Simulation summary

methylated amorphous SiO2 (a model of SiOCH), with 2.8 Si-CH3 and 1.4 OH per nm², carrying the product of O-H* + MoOF4 → O-MoOF3* + HF, reaction MoOF3* + H2 → MoHF3(OH)*, 1.45 nm² cell by r2SCAN+rVV10 (remark: one patch of a glass that a learned potential made; the reference surface relaxed to a lower form; the slab may have a lower form) -> H-O distance at the transition state (a bond that the reaction forms) 1.21 Å, Mo-H distance at the transition state (a bond that the reaction forms) 1.85 Å, H-H distance at the transition state (a bond that the reaction breaks) 1.08 Å, lower bound on the transition state's imaginary frequency 1601 cm-1
amorphous Al2O3 film surface with an areal OH density of 7.2/nm², reaction O-H* + RuO4 → O-RuO3(OH)*, lateral cell area: 1.11 nm² by r2SCAN+rVV10 (remark: one patch of a glass that a learned potential made; other bonds change too; the slab has a lower form) -> H-O distance at the transition state (a bond that the reaction forms) 1.16 Å, Ru-O distance at the transition state (a bond that the reaction forms) 2.06 Å, O-H distance at the transition state (a bond that the reaction breaks) 1.27 Å, lower bound on the transition state's imaginary frequency 1274 cm-1